When multilayer MoS₂ with 4 layers in AbA/BcB/CaC/BcB registry (bottom-up stacking notation, uppercase anions) is calculated with rev-vdW-DF2 (remark: not checked against measurements), the lattice constant (fixed at the monolayer value) is 3.163 Å, the interlayer E_bind (per interface) is 22.66 meV/Å², the potential step (top vacuum minus bottom vacuum) is -63.1 mV and the vertical 2D polarization (up is positive) is -0.559 pC/m.

When an O atom (neighbours In at 2.05 Å (which has 5 O), In at 2.08 Å (6 O), In at 2.12 Å (6 O); 3.73 Å from the defect) at an O vacancy (charge 0; the missing O was bonded to 2 In and 1 Ga; nearest metals Ga at 1.1 Å, In at 2.0 Å, In at 3.0 Å, Zn at 3.2 Å and In at 3.6 Å) in InGaZnO₄ quenched into the amorphous state at 270 K ps⁻¹ is calculated with LAK ΔSCF on r2SCAN geometries (remark: not checked against measurements; a learned potential made the glass; includes a lasting rearrangement of the glass), the ΔEB(O 1s) with respect to the pristine-film O average is -0.75 eV.